GaAlAs2 (P-4m2) containing 1.4×10²¹ Mg atoms/cm³ in place of 12.5% of the Ga atoms (ordered alloy supercell, periodic charge-neutral doping, pristine r2SCAN lattice constants, SOC not included) was studied in TASK on r²SCAN geometries (remark: not checked against measurements), where its energy of the zone-centre electron valley measured from the conduction-band edge, without doping equals 0.159 eV, its conduction valley shift (E_Γ − E_c)_doped − (E_Γ − E_c)_undoped equals 0.032 eV, its energy of the conduction valley at 0.94 along Γ→M above the CBM, undoped host equals 0.352 eV and its change upon doping in the energy offset from the CBM of the conduction valley at fractional position 0.94 on the path from Γ to M equals -0.098 eV.

Within LAK on r²SCAN geometries, GaAlAs2 (P-4m2) with Si on 1.56% of the As sites (3.4×10²⁰ cm⁻³) (ordered alloy, periodic array of neutral dopants, at the undoped r2SCAN lattice, no spin-orbit coupling) (remark: not checked against measurements) is found to have an energy of the zone-centre electron valley measured from the conduction-band edge, without doping of 0.144 eV, a conduction valley shift (E_Γ − E_c)_doped − (E_Γ − E_c)_undoped of 0.004 eV, an energy of the conduction valley at 0.94 along Γ→M above the CBM, undoped host of 0.248 eV and a change upon doping in the energy offset from the CBM of the conduction valley at fractional position 0.94 on the path from Γ to M of -0.007 eV.